Calculated properties

| Compound | Symmetry | System | experiment | Theory | Remark | Result |
|---|---|---|---|---|---|---|
| farringtonite (trimagnesium phosphate) | - | (100) face | - | r2SCAN | - | specific surface energy 0.96 J/m2 |
| tetragonal Ti₄ZnIn₃ | P4/mmm | - | - | r2SCAN | - | shear elastic modulus 66 GPa; Young's modulus 163 GPa |
| BiSc7In24S48 | R3 | - | - | r²SCANh | - | bandgap calculated with spin–orbit coupling (SOC) 2.00 eV; mass per unit volume 4.53 g/cm^3; energy relative to competing phases 43 meV per atom |
| tetragonal Sm₂ErSi₂ | P4/mbm | - | - | r2SCAN | 4f moments left out; the magnetic order is undecided | magnetic moment per atom 0.10 Bohr magnetons per atom |
| trigonal Y₆MgSi₂S₁₄ | P3 | - | Y6MgSi2S14 (hexagonal, P63): band gap = 2.26 eV | an optimally tuned hybrid with spin-orbit coupling | - | theoretical band gap 3.45 eV |
| (100)-oriented orthorhombic barium metatantalate surface | Pbam | - | - | r2SCAN | - | ionisation energy 6.08 eV |
| Sc5MgGa3 | P63/mcm | - | - | r2SCAN | - | formation energy -0.54 eV per atom |
| bismuthinite (bismuth(III) sulfide) | - | - | band gap = 1.3 eV (direct) | HSE06 with spin-orbit coupling | - | theoretical band gap 1.46 eV |
| BaAg6Sn2 | P4/mmm | (001) surface | - | r²SCAN+rVV10 | - | specific surface energy 0.89 J/m2 |
| (013)-oriented orthorhombic W₂FeB₂ surface | Immm | - | - | r2SCAN | - | work function 4.73 eV |
| monoclinic Ag₃MgF₆ | P2₁/c | - | - | HSE06 | - | theoretical E_g^dir 2.12 eV; mass per unit volume 5.55 g/cm^3; energy relative to competing phases 14 meV per atom |
| (10-12)-oriented hexagonal Gd₂Sn surface | P6₃/mmc | - | - | r2SCAN | - | work function 3.47 eV |
| (110)-oriented cubic Ta₂NbRe surface | Fm-3m | - | - | r2SCAN | on (110), with the saddle 0.51 eV below the gas | H₂O dissociation barrier starting from the gas-phase molecule at the r2SCAN level 0.00 eV |
| (112)-oriented tetragonal Hf₂ZrGeO₈ surface | I-42m | - | - | r2SCAN | - | specific surface energy 1.59 J/m2 |
| cubic Ge₃Sb₄O₁₂ | I-43d | - | - | r2SCAN | - | bulk elastic modulus 36 GPa |
| (11-20)-oriented trigonal V₂Ru₃Be surface | P-3m1 | sites: 2 | - | RPA, on RPBE's structures | - | CO adsorption energy (RPA) -1.72 eV |